Calculated properties

Ti at the Σ11 (332)[1-10] symmetric tilt grain boundary in fcc Al, one solute atom per 1.12 nm² by r2SCAN (remark: not checked against measurements; may depend on the cell's size) → free-surface segregation energy from a substitutional site in bulk Al (negative if bound) (solute left where the cleavage finds it) 0.44 eV